{"formula": "monoclinic ZrO2", "sg": "P21/c", "case": "vacancy of Zr next to interstitial H, charge -3, atom: Zr with 7 O at 1.95 to 2.38 Å, 3.0 Å from the defect", "xc": "HSE06 ΔSCF on r2SCAN geometries", "remark": "such values missed their lab check, which had only other elements", "Zr 3d XPS chemical shift relative to the defect-free host [eV]": -0.88}
{"formula": "orthorhombic TiSi2 (titanium disilicide)", "sg": "Cmcm, #63", "case": "off-center O on the Si site, Si 4c site with nearest-neighbor Si at 2.51 Å", "xc": "r2SCAN + defect scattering theory", "remark": "not checked against measurements", "direction-averaged residual resistivity per atomic percent in the dilute limit [μΩ cm per at.%]": 70.9, "a-axis residual resistivity per atomic percent in the dilute limit [μΩ cm per at.%]": 38.3, "b-axis residual resistivity per atomic percent in the dilute limit [μΩ cm per at.%]": 130, "dilute-limit defect resistivity per at.% for current along c [μΩ cm per at.%]": 44.1}
{"formula": "isolated Ir adatom on Cu(110) under 1.5% biaxial tensile strain", "xc": "transition-state theory on r2SCAN+rVV10", "remark": "not checked against measurements; the adatom is metastable, as it's lower once it enters or rearranges the surface; the prefactor is assumed, and may be tenfold off", "exchange rate per path with a surface atom at 25 °C [s⁻¹]": 1e+07, "exchange rate per path with a surface atom at 100 °C [s⁻¹]": 1.2e+08, "exchange rate per path with a surface atom at 250 °C [s⁻¹]": 1.9e+09, "exchange rate per path with a surface atom at 400 °C [s⁻¹]": 9e+09}
{"formula": "silicon (space group Fd-3m) with a substitutional tin concentration of 1.5×10²¹ atoms/cm³ (3.12 at.%)", "case": "periodic charge-neutral doping, pristine r2SCAN lattice constants", "xc": "r²SCAN", "average linear lattice strain if the cell were allowed to relax [%]": 0.621, "ratio of linear lattice strain to dopant concentration, ε/N [Å³]": 4.01}